Calculated properties

- rhodium thermal ALD on Rh(211), metal precursor [RhCl(CO)$_2$]2, co-reactant H$_2$, doses: 10 Pa for 2 s then 100 Pa for 10 s, with 5 s purges: a mean-field microkinetic model on RPBE//rev-vdW-DF2 (worse than guessing on published processes) (remark: this model missed its lab check; every site acts as a step edge in the model; the model has no sink for the precursor's carbon, so any that stays limits growth; unlimited, CVD-like growth from an endless supply of gas) net GPC (Rh, 200 °C) 18 atoms/nm², net GPC (Rh, 300 °C) 1400 atoms/nm², net GPC (Rh, 400 °C) 25000 atoms/nm²
- *NH$_3$ → *NH$_2$ + *H on NH*-precovered Mo(110), 12.5 NH* nm⁻², simulation cell of 1.12 nm² in the surface plane: harmonic transition-state theory on RPBE//rev-vdW-DF2 log10 of the rate constant of the forward reaction in s⁻¹ at 200 °C 3.2, log10 of the rate constant of the forward reaction in s⁻¹ at 300 °C 4.9, log10 of the rate constant of the forward reaction in s⁻¹ at 400 °C 6.1, log10 of the reverse rate constant in s⁻¹ at 300 °C, per site at unit coverages 2.7, log10 of the reactive sticking coefficient at 300 °C, neglecting site blocking by the layer -12.5
- isolated Cu atom dissolved in low-density a-SiO$_2$, most stable site in each amorphous cell, cell-averaged: DD-PBE0 on r2SCAN geometries (remark: not checked against measurements; the glass is a bond-switching model) trap level E$_t$ − E$_v$ (+2/+1) 3.36 eV, trap level E$_t$ − E$_v$ (+1/-1) 7.85 eV
- process e⁻ + CoH(CO)$_3$ → CoH(CO)$_2$⁻ + CO (DEA, gas phase): PBE0-D3(BJ)//ωB97X-D3(BJ) (remark: not checked against measurements; the double hybrid and the other functionals disagree) 0 K thermochemical threshold energy 0.08 eV
- α-cristobalite SiO$_2$(101) surface with 4.9 single silanol groups per nm², O atom (in C3H11HfO6Ti; bonded to H and Hf; one of 2 alike) of the adsorbed product of the step Hf-O-H* + Ti(OMe)4 → Hf-O-Ti(OMe)3* + MeOH (earlier: HfCl4 binds at O-H and loses Cl as HCl, then H2O replaces the grafted group's Cl with OH, releasing HCl (three times)), areal coverage of 0.61 per square nanometer: r2SCAN on r2SCAN+rVV10 geometries (remark: the product may have lower forms) initial-state Bader charge of O (no core hole) -1.29 e, Q$_{Bader}$ of O (final state, incl. core-hole charge) -0.77 e, Bader electron gain ΔN of the adsorbate in response to core ionization (overestimates the transferred charge) 0.13, initial-state ΔBE(O 1s) range across like atoms (max − min) 0.16 eV
- orthorhombic Al$_6$Re [Cmcm], v$_\text{Re}$: RPBE + defect scattering theory (remark: not checked against measurements; only the initial slope, as a whole at.% may add far less) Δρ$_0$,avg/c in the dilute limit 95.0 μΩ cm per at.%
- clean GaN(11$\bar{2}$0) surface, reaction H2O(g) → OH* + H* (dissociative adsorption; OH goes to the Ga atom and H to the N atom) at two bonded surface atoms (bare Ga and bare N), 1.14 nm² slab cell: r2SCAN+rVV10 TS distance between the O and Ga atoms that become bonded 1.95 angstrom, TS distance between the H and N atoms that become bonded 1.33 angstrom, transition-state interatomic distance of the O–H bond broken in the reaction 1.24 angstrom, lower bound on the imaginary frequency of the transition state 1304 cm-1
- N(CH$_3$)$_2$ transfer from Al(N(CH$_3$)$_2$)3F* to the Al-terminated RuAl(100) surface to give Al(N(CH$_3$)$_2$)2F* and N(CH$_3$)$_2$*: optB88-vdW//rev-vdW-DF2 (remark: this method puts whole depositions too far uphill) ΔE of reaction with adsorbates at infinite separation -0.30 eV
- the gas-phase ion-pair formation e⁻ + GeCl3(NH2) → GeCl3⁻ + NH2⁺ + e⁻: CCSD(T)//ωB97X-D3(BJ) (remark: not checked against measurements) 0 K thermochemical threshold energy 10.93 eV
- the gas-phase dissociative ionization e⁻ + CCl3I → CCl2I⁺ + Cl + 2 e⁻: r2SCAN-D4//ωB97X-D3(BJ) 0 K thermochemical threshold energy 10.47 eV
- low-density amorphous InGaZnO$_4$ (4.75 g/cm³), O atom (neighbours Zn at 1.87 Å (which has 4 O), In at 2.04 Å (5 O), In at 2.10 Å (4 O); 2.84 Å from the defect) at interstitial H (charge -1; as H on metal; nearest metals In at 1.7 Å, Ga at 2.8 Å, Ga at 3.5 Å and Zn at 3.7 Å): r2SCAN meta-GGA (remark: such values missed their lab check; a learned potential made the glass; usually not the lowest form at this charge) ¹⁷O C_Q 4.45 MHz, EFG asymmetry parameter η 0.24
- HNEtMe adsorbed on bare W(110), coverage 0.88 × 10¹⁴ cm⁻², molecular state: rev-vdW-DF2 shortest bond length between an N atom of the adsorbate and an W atom of the surface 2.33 angstrom
- amorphous In-Ga-Zn oxide (In:Ga:Zn = 4:2:3), O atom (bonded to 1 In and 3 Zn; 2.95 Å from the defect) at an O vacancy (charge +2; the missing O was bonded to 1 In, 1 Ga and 1 Zn; nearest metals Zn at 2.2 Å, In at 2.2 Å, Ga at 2.3 Å, Zn at 3.3 Å and In at 3.4 Å): r2SCAN meta-GGA (remark: such values missed their lab check; a learned potential made the glass; the sign means little, as η is near 1) ¹⁷O C_Q 1.89 MHz, EFG asymmetry parameter η 0.94
- Zn-site-doped ZnO (P63mc, [Mo]/([Mo]+[Zn]) = 2.78%, N_Mo = 1.2×10²¹ cm⁻³), neutral dopants in a periodic supercell, lattice constants fixed at the undoped r2SCAN values, 3m site symmetry, without SOC: HSE06 on r2SCAN geometries (remark: not checked against measurements; the Fermi level is uncertain) Fermi energy measured from the bottom of the conduction band 1.697 eV
- NiBe [Pm-3m], r2SCAN structure: LAK + Boltzmann transport with a constant mean free path (remark: not checked against measurements; the lattice has imaginary phonons at 295 K in one or more functionals) [ρ(B) − ρ(0)]/ρ(0) (orbital, B ⊥ J, mean of three axes, Bλ = 100 T nm) 0.69 %, [ρ(B) − ρ(0)]/ρ(0) (orbital, B ⊥ J, mean of three axes, Bλ = 1000 T nm) 23 %, longitudinal orbital MR ratio [ρ(B) − ρ(0)]/ρ(0) at Bℓ = 100 T nm, three-axis mean 0.074 %, longitudinal orbital MR ratio [ρ(B) − ρ(0)]/ρ(0) at Bℓ = 1000 T nm, three-axis mean 1.9 %
- hydrogenated amorphous silicon nitride (SiN:H) with 20% H (modelled as Si44N62H26), reaction Si-H + NH3 → Si-NH2 + H2 of one molecule with one Si-H bond, at one 1.49 Å bond picked for a low product, with the attacked Si bonded to 1 H and 3 N, and the leaving H to 1 Si: r2SCAN+rVV10 (remark: this method missed its lab check on reaction energies; the glass is a bond-switching model; other bonds change too) Gibbs free energy of reaction at 25 °C with the byproduct released to the gas phase and each gas at 1 bar -0.89 eV, Gibbs free energy of reaction at 400 °C with the byproduct released to the gas phase and each gas at 1 bar -0.73 eV, Gibbs free energy of reaction at 900 °C with the byproduct released to the gas phase and each gas at 1 bar -0.57 eV
- an SnS-type monolayer of GeS, at +2% strain along the zigzag axis with the other axis held, in a form with the polar displacement turned along the zigzag axis, on the polar form's lattice: DFT-LDA (remark: not checked against measurements) total-energy difference E − E(polar) 59.14 meV per 4-atom cell
- CsCl-type NiAl(110) / L12 Al3Sc(111) junction, stack order bottom → top, 10:4 coincidence-lattice match, strained by at most 0.6%, twist angle 6° between consecutive crystals' close-packed rows: r2SCAN + Landauer transport (remark: this method missed its lab check on sharp joins of pure metals; an idealized interface) resistance–area product (RA) 1.87 fΩ m², average interface reflection coefficient for electrons coming from the NiAl below 70.3 %, R̄ for electrons incident from the upper Al$_3$Sc 43.7 %, Landauer conductance divided by cross-sectional area 0.3050 ×10¹⁵ S/m²
- In-doped wurtzite AlN with In on 33.3% of cation sites, σ = 0, Al$_{32}$In$_{16}$N$_{48}$ SQS (one configuration), homogeneous P reversal, wurtzite → h-BN-like → inverted wurtzite: HSE06 on r2SCAN+rVV10 geometries calculated VBM–CBM gap (at the transition state) 2.68 eV
- gaseous Zr(NHMe)(OMe)3, name: trimethoxo(methylamido)zirconium: binary-encounter-Bethe (BEB) theory on Hartree-Fock orbitals with an ωB97M-V threshold (remark: not checked against measurements; Hartree-Fock's electronic state may differ from DFT's) peak total electron-impact ionisation cross-section 22.1 Å², electron energy at which the ionization cross section peaks 83 eV
- ZB GaAs, Ba$_\text{Ga}$: DD-RSH-CAM (remark: this method missed its lab check) most positive stable charge state 1 e, lowest thermodynamically stable charge state -1 e
- near-interface N dangling bond with two N-Si back bonds in a nitrided-SiO$_2$/Si(001) stack, 1.9 Å into the amorphous SiO2 from interface 2, total charge +1, reaction: N-H → bare N + H in a nearby bond: r2SCAN meta-GGA (remark: one path at one site in one model; a carrier stays in the bands, so the reacting atoms have another charge; only H's modes are counted; not checked against measurements) ΔE$_{ZPE}$‡ (forward, H) -0.185 eV, ZPE correction to the forward barrier (D) -0.131 eV, zero-point contribution to the barrier of the back reaction with hydrogen -0.100 eV, zero-point shift of the backward barrier, ²H -0.070 eV, reaction ZPE change, products minus reactants, with ¹H -0.086 eV, ZPE(final state) − ZPE(initial state), D isotope -0.060 eV
- gas-phase reaction [Sn(NEt2)2]2 → 2 Sn(NEt2)2: ωB97M(2)//PBE0-D3(BJ) (remark: not checked against measurements) dissociation enthalpy (T = 298 K) 132.6 kJ/mol
- amorphous In-Ga-Zn oxide (In:Ga:Zn = 1:3:2), Zn atom (bonded to 4 O at 1.95 to 1.99 Å), defect-free, quenched sample 2: r2SCAN with semicore states (remark: such values missed their lab check; a learned potential made the glass; the sign means little, as η is near 1) C_Q (e²qQ/h) of ⁶⁷Zn 11.4 MHz
- bare cubic TaN(100), distorted, surface Ta atom (bonded to 5 N, and to C of the adsorbate; 0.5 Å below the adsorbate-free surface's top heavy atom) beside reacted acetic acid (split into C2H3O (on Ta) and OH (on Ta)), coverage 0.65 per nm²: r2SCAN ΔSCF on r2SCAN+rVV10 geometries (remark: its lab check passed, but had no case like this; the thin slab distorts; the surface is metastable, as it has a lower form; the slab is probably too thin, so it may be 0.4 eV off; its calibration, in a metal, may not carry over; other products may be lower) Ta 4f7/2 core-electron binding energy (CEBE) from E$_F$ on a scale anchored to one measured line 23.43 eV
- rhombohedral perovskite LaAlO$_3$, Si$_\text{Al}$, charge +1, atom: Al with 6 O at 1.89 to 2.00 Å, 3.8 Å from the defect: HSE06 ΔSCF on r2SCAN geometries (remark: such values missed their lab check, which had only other elements) change in aluminum 2p binding energy from its perfect-crystal value 0.26 eV
- reaction SiH3N(CH3)2* → N(CH3)2* + SiH3* on Si/Ti-terminated C54-TiSi2(131) (axes a < b < c): harmonic transition-state theory on rev-vdW-DF2 (remark: this method missed its lab check on barriers) log10 of the rate constant of the forward reaction in s⁻¹ at 200 °C 11.7, log10 of the rate constant of the forward reaction in s⁻¹ at 300 °C 11.9, log10 of the rate constant of the forward reaction in s⁻¹ at 400 °C 12.1, log10 of the reverse rate constant in s⁻¹ at 300 °C, per site at unit coverages 5.6, log10 of the reactive sticking probability at 300 °C 0.0
- gas-phase ligand exchange between NbI$_5$ and Si$_2$H$_6$ to form NbHI$_4$ and SiH$_3$SiH$_2$I: transition-state theory with Eckart tunneling on ωB97M-V//ωB97X-D3(BJ) (remark: not checked against measurements) log₁₀ of the second-order rate constant (cm³ molecule⁻¹ s⁻¹) in the infinite-pressure limit at 100 °C -22.3, log₁₀ of the second-order rate constant (cm³ molecule⁻¹ s⁻¹) in the infinite-pressure limit at 200 °C -20.8, log₁₀ of the second-order rate constant (cm³ molecule⁻¹ s⁻¹) in the infinite-pressure limit at 300 °C -19.7, log₁₀ of the second-order rate constant (cm³ molecule⁻¹ s⁻¹) in the infinite-pressure limit at 400 °C -19.0
- free-standing (101) slab of polar orthorhombic (Pca21) ZrO$_2$ with 12 cation layers, P along c, adsorption of 1 OH⁻ on the P+ surface and 1 H⁺ on the P− surface per 37 Å²: r2SCAN+rVV10 (remark: not checked against measurements) average bond distance in metal layer 7 counting from the positively polarised surface 2.148 angstrom, average bond distance in metal layer 8 counting from the positively polarised surface 2.148 angstrom, average bond distance in metal layer 9 counting from the positively polarised surface 2.148 angstrom, average bond distance in metal layer 10 counting from the positively polarised surface 2.147 angstrom, average bond distance in metal layer 11 counting from the positively polarised surface 2.139 angstrom, average bond distance in metal layer 12 counting from the positively polarised surface 2.078 angstrom
- reaction H$_2$O$_2$ + GeHF(SiH$_3$)$_2$ → H$_2$O + GeHF(SiH$_3$)(OSiH$_3$) in aqueous solution, 1 M in pure H2O, no dissociation, no explicit solvent waters: ωB97M-V/C-PCM//B3LYP-D4 (remark: checked against only a few measurements) free-energy change ΔG from reactants to products at 25 °C -442.8 kJ/mol
- gas-phase dissociative ionization e⁻ + GaMe(NMe2)2 → Ga(NMe2)2 + CH3⁺ + 2 e⁻: ωB97M-V//ωB97X-D3(BJ) (remark: not checked against measurements) 0 K thermochemical threshold energy 13.05 eV
- the reaction Al(C2H5)F2* → AlF2* + C2H5* on Al/Ni-terminated NiAl(110): rev-vdW-DF2 (remark: this method puts whole depositions too far uphill) ΔE of reaction with adsorbates at infinite separation 0.65 eV